DFT results

Ge2MoCrTe6, sheet, +2% uniaxial strain in its plane, at right angles to a shortest lattice vector, other dimensions held by GGA-PBE -> ionisation energy 5.09 eV